Calculated properties

Q: What does EAM (force field) give for rhombohedral FeAu4 [R-3m]?
A: The elastic constant C44 is 28.12 GPa, the Poisson's ratio (Hill average) is 0.400, the longitudinal speed of sound in a polycrystal is 3.462 km/s, the transverse speed of sound in a polycrystal is 1.413 km/s and the elastic Debye temperature is 189.5 K.

Task: estimate the MACE-MPA-0 (machine-learned potential) result for trigonal Ti3Mo3Al2C4 [P3m1].
Answer: elastic constant C44 124.9 GPa, Poisson's ratio (Hill average) 0.251, longitudinal speed of sound in a polycrystal 7.780 km/s, transverse speed of sound in a polycrystal 4.485 km/s and elastic Debye temperature 641.7 K